Simulation summary

Q: What does HISS give for the (11$\bar{2}$0) CoPt$_2$Ni surface in R$\bar{3}$m, rhombohedral (6.7 Å film)?
A: The DOS within ~0.2 eV of E$_F$ is 0.228 states/eV per atom, the spin polarisation near the Fermi level is 25.15 % and the largest local spin magnetic moment μ$_{spin}$ is 2.506 μ_B.

Task: estimate the DFT (r2SCAN) result for the (110) Zr$_4$RuRh surface in P4/mmm, tetragonal (9.3 Å film).
Answer: DOS within ~0.2 eV of E$_F$ 0.884 states/eV per atom

Q: What does PBEsol+SOC give for a (0001) thin film of CrAl$_3$ (about 9 Å thick, with In for the outermost Al)?
A: The DOS within ~0.2 eV of E$_F$ is 0.621 states/eV per atom, the largest local spin magnetic moment μ$_{spin}$ is 2.349 μ_B and the largest magnitude of the atomic orbital moment μ$_L$ is 0.014 μ_B.

Task: estimate the HSE12s result for the (101) Ti$_4$CrGe$_3$ surface in I4/mcm, tetragonal (4.4 Å film).
Answer: DOS within ~0.2 eV of E$_F$ 0.500 states/eV per atom

Q: What does r2SCAN+SOC give for the (110) Ti$_2$NbIn surface in P4/mmm, tetragonal (9.4 Å film)?
A: The DOS within ~0.2 eV of E$_F$ is 1.264 states/eV per atom.

Q: What does MS1 give for palladium (Pd) in R$\bar{3}$m, rhombohedral?
A: The DOS within ~0.2 eV of E$_F$ is 2.017 states/eV per atom and the average Fermi velocity is 2.693 10⁵ m/s.

Task: estimate the HISS result for the (110) MnP-type platinum silicide surface (4.5 Å film) (remark: doubtful).
Answer: DOS within ~0.2 eV of E$_F$ 0.302 states/eV per atom

Task: estimate the DFT (PBEsol) result for the (100) Ag$_2$CuInS$_4$ surface in I$\bar{4}$, tetragonal (11.2 Å film).
Answer: DOS within ~0.2 eV of E$_F$ 0.440 states/eV per atom

Task: estimate the hybrid DFT (HSE06) result for a (100) thin film of Zr$_2$Sn (about 8 Å thick, with Al for the outermost Sn).
Answer: DOS within ~0.2 eV of E$_F$ 0.996 states/eV per atom

Q: What does HSEsol give for the (110) surface of Sc4RhGa3 in P4/mmm (7.0 Å film)?
A: The DOS within ~0.2 eV of E$_F$ is 0.613 states/eV per atom.

Q: What does r2SCAN+SOC give for the (100) YTaAl surface in P4/nmm, tetragonal (8.1 Å film)?
A: The DOS within ~0.2 eV of E$_F$ is 0.982 states/eV per atom.

Q: What does MVS give for a (101) thin film of tungsten digermanide (WGe$_2$) (about 12 Å thick, with As for the outermost Ge)?
A: The DOS within ~0.2 eV of E$_F$ is 0.244 states/eV per atom.